First-principles data

SrNa4P2 [R-3m, no. 166] was studied in PBEsol, where its bulk modulus equals 32 GPa.
ordered HgSe0.125Te0.875 [P-42m, no. 111] was studied in PBEsol+D3(BJ), where its calculated band gap equals 0.00 eV.